orthorhombic IrSCl (Pmmn, orthorhombic) | r2SCAN+rVV10 | hole mass in the heaviest direction 1.72 mₑ | holes' distance to the next band at their edge 0.98 eV | electrons' least distance to the next band, among the states near their edge 0.05 eV | holes' least distance to the next band, among the states near their edge 0.76 eV | mean electron mass within the layers 0.13 mₑ
trigonal CsHgBrCl<sub>2</sub> (P3<sub>2</sub>21, trigonal) | r2SCAN+rVV10 | hole mass in the heaviest direction 1.87 mₑ | holes' distance to the next band at their edge 0.42 eV | electrons' least distance to the next band, among the states near their edge 1.40 eV | holes' least distance to the next band, among the states near their edge 0.24 eV | greatest mass of either carrier in any direction 1.87 mₑ | greater of the two carriers' density-of-states masses 2.71 mₑ
tetragonal LaAgTiO<sub>4</sub> (P4/nmm, tetragonal) | DFT-r2SCAN (remark: or more) | hole mass in the heaviest direction 50 mₑ
tetragonal RbInTe<sub>2</sub> (I4/mcm, tetragonal) | r2SCAN+rVV10 | hole mass in the heaviest direction 1.10 mₑ | holes' distance to the next band at their edge 0.40 eV | electrons' least distance to the next band, among the states near their edge 1.80 eV | holes' least distance to the next band, among the states near their edge 0.00 eV